First-principles data

1. scission of surface-bound Ru(C$_{2}$H$_{4}$)Cl(CO)$_{3}$ into surface-bound RuCl(CO)$_{3}$ and C$_{2}$H$_{4}$ on Ru(0001): RPBE//rev-vdW-DF2 (remark: a ligand is bound by another atom than usual; only an estimate, as no saddle converged) activation barrier relative to the adsorbed reactant 0.63 eV
2. SiHI* dissociation to SiH* + I* at the (321) surface of molybdenum: RPBE//rev-vdW-DF2 (remark: the saddle is mainly another motion than the bond's breaking) activation barrier relative to the adsorbed reactant 0.28 eV